Simulation summary

When the reaction [C4H12NSi]* + Ru(chd)(CO)3 → [C4H12NSi]Ru(chd)(CO)2* + CO (Ru(chd)(CO)3 = tricarbonyl(1,3-cyclohexadiene)ruthenium) at a full inhibitor layer of bis(dimethylamino)dimethylsilane (bound by SiMe2(NMe2)2 + H* → SiC4H12N* + C2H7N; 2.1 per nm²) on amorphous SiO$_{2}$ surface with an OH density of 4.1 nm⁻² (supercell area 1.45 nm², p$_{gas}$ = 10 Pa) is calculated with transition-state theory on optB88-vdW//r2SCAN+rVV10 (remark: not checked against measurements; an unconfirmed saddle; one patch of a glass that a learned potential made; the slab has a lower form; with estimated vibrations), the activation energy of the reaction from the adsorbed state, from the local Arrhenius slope at 250 °C is 1.99 eV, the base-10 logarithm of the unimolecular rate constant from the adsorbed state in s⁻¹ at 250 °C is -5.2, the log10 of the rate constant of the reverse reaction in s⁻¹ at 250 °C is 8.3 and the log10 of the reaction probability per surface collision at 250 °C is -14.8.

We ran rev-vdW-DF2 on MoOF$_{2}$* on Mo(110) (remark: some starts fell apart, so it may be short-lived) and found that its ΔZPE of adsorption is 0.03 eV, its sum of net atomic Bader charges over the adsorbate is -1.22 e, its work function change upon adsorption at one adsorbate per 1.12 nm² is 0.45 eV and its harmonic ν$_{max}$ of the adsorbate is 594 1/cm.

When gaseous ZrCl3(NMe2) (name: trichloro(dimethylamido)zirconium) is calculated with B2GP-PLYP-D3(BJ)//ωB97X-D3(BJ) (remark: not checked against measurements; a structure keeps a stray imaginary mode), the AIE is 8.59 eV.

When the etch step (*C)3Si(OH) + HF(g) + HF(g) → (*C)3SiF + HF(g) + H2O(g) (HF replacing OH, with a second HF as the proton's relay) on 4H-SiC(0001), with one OH on each top Si atom (0.98 nm² supercell) is calculated with transition-state theory on ωB97M-V//r2SCAN+rVV10 (remark: r2SCAN+rVV10 missed its lab check on barriers; on the hexagonally stacked one of this polytype's two terraces), the log10(k/s⁻¹) from the adsorbed state at 25 °C is -22.3, the log10(k/s⁻¹) from the adsorbed state at 250 °C is -7.9 and the log10(k/s⁻¹) from the adsorbed state at 600 °C is -0.3.

We ran transition-state theory on HSE06-D3(BJ)//r2SCAN+rVV10 on the reaction aniline → NHPh* + H* (by N-H scission) on hydroxylated monoclinic HfO2(-111), with 2.3 terminal OH and 2.3 bridging OH per nm² (1.31 nm² cell, gas at 10 Pa) (remark: r2SCAN+rVV10 missed its lab check on sticking probabilities; the adsorbed and transition states count from slightly different forms of the surface; the product can fall back, so it assumes a further step that takes 1 s; the reference surface relaxed to a lower form; the surface rearranged as it relaxed; with estimated vibrations) and found that its log10 of the net rate per site in s⁻¹ at 150 °C, ignoring competing reactions is -6.8, its log10 of the net rate per site in s⁻¹ at 250 °C, ignoring competing reactions is -5.4, its log10 of the net rate per site in s⁻¹ at 350 °C, ignoring competing reactions is -5.0 and its log10 of the net rate per site in s⁻¹ at 450 °C, ignoring competing reactions is -6.0.

We ran r2SCAN on HSE06 geometries on the ($\mathrm{H_{i}}$–$\mathrm{H_{i}}$) defect complex in baddeleyite (ZrO$_{2}$) (charge +1, spin 1/2, about C1 symmetry, nucleus: Zr with 7 O at 2.05 to 2.29 Å, 3.32 Å from the atom with the most spin) (remark: hardly checked against measurements for such a metal; this charge is never the stable one; the orbital term is left out, and may be large; the isotropic part lacks core polarization; in a test radical the isotropic part was over 25% off the all-electron value) and found that its b(⁹¹Zr) (axial hf coupling, A∥ = a + 2b) is -1.28 MHz.

When Sn on As's site in zinc-blende GaAs in F-43m (charge -1, no free-carrier scattering, 1e20 defects/cm³) is calculated with r2SCAN + T-matrix and Boltzmann transport (remark: this method missed its lab check on dopants that give free carriers; the defect's scattering is probably a little low), the mean inverse phonon lifetime at 0.5 THz from defect-induced force-constant changes alone is 0.0072 ns⁻¹, the mean inverse phonon lifetime at 1 THz from defect-induced force-constant changes alone is 0.15 ns⁻¹, the mean inverse phonon lifetime at 1.5 THz from defect-induced force-constant changes alone is 1.4 ns⁻¹, the mean inverse phonon lifetime at 2 THz from defect-induced force-constant changes alone is 27 ns⁻¹, the mean inverse phonon lifetime at 3 THz from defect-induced force-constant changes alone is 25 ns⁻¹ and the mean inverse phonon lifetime at 4 THz from defect-induced force-constant changes alone is 0.87 ns⁻¹.

We ran harmonic transition-state theory on RPBE//rev-vdW-DF2 on the reaction Ru(CH2CHCHCH2)(PhEt)* → Ru(CH2CHCHCH)(PhEt)* + H* on Ru(0001) precovered with 1.3 PhEt per nm² (1.59 nm² cell, PhEt: ethylbenzene) (remark: may be too fast, as any rise to the separated fragments isn't counted) and found that its log10(reaction probability per collision from the gas) at 300 °C, site blocking by the layer ignored is -16.2.